Computed values

[r2SCAN-D4/SMD//B3LYP-D4] cleavage of the Si–Ge bond by aqueous OH⁻ in the SiF3-Ge(GeH3)3 cluster model of SiGe, with 3 extra explicit water molecules and 1 M etchant, via an associative route (remark: this method missed its lab check; in ωB97M-V/SMD it lies below a neighboring minimum, so is no barrier from that side): Gibbs free energy of TS5 (H transfer) relative to the separated reactants at 25 °C = -66.0 kJ/mol